{"formula": "(112̄0) trigonal Bi₂CaO₆ surface", "sg": "P3̄1m", "case": "slab thickness = 8.3 Å", "xc": "HISS", "calculated band gap [eV]": 3.05}
{"formula": "AsBiHg", "case": "(112̄0)-cut slab, ca. 8 Å thick, outermost mercury exchanged for zinc", "xc": "DFT (PBEsol)", "calculated band gap [eV]": 0.27}
{"formula": "(110) tetragonal Ga₄PdSc₅ surface", "sg": "P4/mmm", "case": "slab thickness = 7.0 Å", "xc": "BEEF-vdW", "calculated band gap [eV]": 0.00}
{"formula": "monoclinic ordered Hf₀.₂₅Zr₀.₇₅MoSi", "sg": "Pm", "xc": "SCAN+rVV10", "calculated band gap [eV]": 0.00}